Computed values

amorphous indium zinc oxide with an atomic In:Zn ratio of 1:1, O atom (bonded to 2 In and 1 Zn; 3.14 Å from the defect) at an O vacancy holding two H (charge 0; as two H on metals; the missing O was bonded to 4 In; nearest metals In at 2.1 Å, In at 2.2 Å, In at 2.2 Å, In at 2.3 Å and Zn at 3.5 Å) by HSE06 on r²SCAN geometries (remark: such values missed their lab check; a learned potential made the glass) → electric quadrupole coupling constant C_Q of the O-17 nucleus 3.78 MHz
the gas-phase dissociation NbMe5⁺ → NbMe4⁺ + CH3 by ωB97M-V//ωB97X-D3(BJ) (remark: not checked against measurements) → dissociation energy (T = 0 K) 0.24 eV
a-SiO2 with 1.4 free OH/nm², top Si atom (originally bonded to 4 O) carrying 2 acnac (the surface has 2 H on its O atoms; acnac = 4-iminopent-2-en-2-olate), surface area of 1.45 nm² per cell by r²SCAN+rVV10 (remark: another bridge of the slab opens too; one patch of a glass that a learned potential made; the site is in a strained three-membered ring; the surface is metastable, as it has a lower form) → Bader charge of the Si atom 3.33 e, total ligand charge by Bader partitioning -1.59 e, distance the Si atom is displaced outwards 0.31 Å, minimum bond length of the Si atom to the surface 1.74 Å, number of bonds still linking the Si atom to the surface 2
elementary step cyclo[CH2CH2CH2CH2CH2CH]* → cyclo[CH2CH2CH2CH2CHCH]* + H* on the N/Ti-terminated TiN(100) surface by optB88-vdW//rev-vdW-DF2 (remark: the same calculation in rev-vdW-DF2 missed its lab check) → E_a from the adsorbed reactant 1.12 eV
cubic Pt [Fm-3m, cubic], Pd substitutional by RPBE (remark: the same calculation in PBEsol missed its lab check) → principal value of the isotropic elastic dipole tensor, P (positive = expansive) -0.6 eV
Si-O bond breaking by HF2⁻(aq) in SiO2 modeled as a Si(OSiH3)2(OH)-OH cluster, 3 extra explicit H2O, [etchant] = 1 M, associative pathway by r²SCAN-D4/SMD//B3LYP-D4 (remark: this method missed its lab check; in ωB97M-V/SMD it lies below a neighboring minimum, so is no barrier from that side) → Gibbs energy ΔG of the Si–O bond-breaking transition state TS3 at 25 °C referenced to infinitely separated reactants 23.8 kJ/mol
the reaction cyclo[C(C(C)(CH3))CHCHC(CH2)CHCH]* → cyclo[C(C(C)(CH3))CHCHC(CH)CHCH]* + H* on Ru(10-11) by r²SCAN+rVV10//rev-vdW-DF2 (remark: not checked against measurements) → energy change of the surface reaction, each species adsorbed on its own -0.17 eV
Y_Hf point defect in suspended monolayer 1T-HfS2 by HSE06 → stable charge state at midgap Fermi level -1 e, q_max (stable charge states) 1 e, most negative thermodynamically stable charge -1 e